Calculated properties

At the DFT-PBEsol level, the (10-10) surface of ErCuPb (P63mc) (3.9 Å film) shows a mean nearest-neighbor separation of 2.718 Å, a film thickness measured between the outermost atomic centers of 3.197 Å and a min. internuclear distance of 2.610 Å.
At the SevenNet-0 (machine-learned potential) level, MgNiO3 (Pnma) shows a compression modulus of 108 GPa.
At the optPBE-vdW level, a Co2PtNi3(010) slab (Amm2) (thickness t = 3.9 Å) (remark: doubtful: it includes the strain energy of another functional's geometry) shows a surface energy γ of 2.3 J/m².
At the DFT-HSE06 level, a neutral Cu-on-As antisite defect in RbNaCuAs (P21/m) (32 atoms per supercell) (remark: doubtful) shows a calculated largest eigenvalue gap in the neighborhood of the Fermi level of 0.565 eV.
At the DFT-PBEsol level, Zn3Al3AsP2S3 (Cm) shows a V/N of 20 Å3/atom.
At the DFT-r2SCAN level, In2NbVO8 (I-4) shows a mass density of 6.153 g/cc, a mean nearest-neighbor separation of 1.879 Å, a lattice constant a of 5.003 Å, a c-axis lattice parameter of 10.81 Å, a mean interatomic distance between vanadium and its 4 nearest neighbouring atoms of 1.734 Å and a mean interatomic distance between niobium and its 4 nearest neighbouring atoms of 1.888 Å.
At the PET-MAD-S 1.6 (machine-learned potential) level, substitutional S on the Br site (next to 3 Na and 3 Sn) in a sheet of sodium tin bromide (1 out of 12) shows an energy of substitution of 1.7 eV.
At the PBEsol+DMFT level, P substituting for C (site 4 of 4) in Ta4V3C7 (R-3m) (14.3% P) shows a max. long-lived d moment (PM state) of 0.287 Bohr magnetons and an instantaneous d-shell moment (maximum over sites) of 1.810 Bohr magnetons.
According to DFT (LDA), Sc2Cu2Zn3 (C2/m) (remark: doubtful: it includes the strain energy of another functional's geometry) has a formation energy from the elements of -0.3 eV atom⁻¹.
At the DFT (LDA) level, a Rh5Si3(010) slab (Pbam) (thickness t = 10.1 Å) shows an E_vac − E_F of 4.4 eV.
According to DFT-r2SCAN, a (010) surface slab of SrYAuSe3 (~8 Å thick, indexed on the ordered crystal's axes, outermost Se replaced by S) has a calculated band-gap energy of 2.3 eV.
At the rev-vdW-DF2 level, Cu3NiO4 (Fmmm) (remark: doubtful: it includes the strain energy of another functional's geometry) shows a formation energy from the elements of -0.8 eV atom⁻¹.
According to HSEsol, a neutral vacant Nb site (next to 2 Nb and 6 Ta) in Ta13Nb3 (Amm2) (32 atoms per supercell) (remark: doubtful) has a D(E) averaged from about 0.4 eV below to about 0.4 eV above E_F of 0.975 states/eV per atom.
According to DFT-PBEsol, a neutral Ca-on-Ba antisite defect in Ba2CaRuO6 (I4/m) (relative to the pure elements, supercell of 30 atoms) (remark: not the ground state) has an energy of formation of 0.7 eV.
At the DFT-HSE06 level, a PtAuAg2(010) slab (C2/m) (thickness t = 4.2 Å) (remark: doubtful) shows an E_vac − E_F of 4.4 eV.
According to DFT-HSE06, a V5Cr(100) slab (Cmmm) (thickness t = 6.2 Å) has a D(E) averaged from about 0.2 eV below to about 0.2 eV above E_F of 1.183 states/eV per atom.
According to DFT-PBEsol, the (010) surface of Sc3Co2Si4 (C2/m) (3.9 Å film) has a D(E) averaged from about 0.2 eV below to about 0.2 eV above E_F of 0.861 states/eV per atom.
At the DFT-PBEsol level, Ta3Nb2Te4 (Cm) shows a mass density of 10.83 g/cc, a mean nearest-neighbor separation of 2.778 Å, a lattice constant a of 14.41 Å, a lattice constant b of 3.642 Å, a c-axis lattice parameter of 10.20 Å and an angle β between the conventional lattice vectors a and c of 134.8 deg.
According to DFT-HSE06, a (101) surface slab of WRh3Al2 (t_film ≈ 11 Å, surface ∥ parent {301}_tet, Ti replacing the outermost Al) has a calculated band-gap energy of 0.0 eV.
At the DFT-HSE06 level, Ge8SSe7 (Cm) shows a calculated largest eigenvalue gap in the neighborhood of the Fermi level of 1.401 eV and a calculated ε(lowest unoccupied) − ε(highest occupied) of 1.401 eV.
According to DFT-r2SCAN, a neutral Pt vacancy (next to 4 Ag and 8 Pt) in Pt6AgSn (P4/mmm) (32-atom cell) has a mean outward relaxation of the nearest neighbours around the defect of -0.040 Å and a largest atomic shift in the host crystal of 0.156 Å.
At the DFT-PBEsol level, a neutral vacant Ta site in ZnTa2N4 (Fd-3m) (28 atoms per supercell) shows a net magnetic moment of the simulation cell (spin only) of 0.986 Bohr magnetons and a maximum atom-resolved spin moment of 0.160 Bohr magnetons.
According to PET-MAD-S 1.6 (machine-learned potential), Ba2La2Zr3TiN10 (I4mm) has a S-wave velocity of the polycrystalline material of 3.077 km s⁻¹ and a Debye temperature from elastic wave velocities of 409.3 K.
According to MACE-MPA-0 (machine-learned potential), AgInSe2O8 (C2/m) has a formation energy from the elements of -0.9 eV atom⁻¹.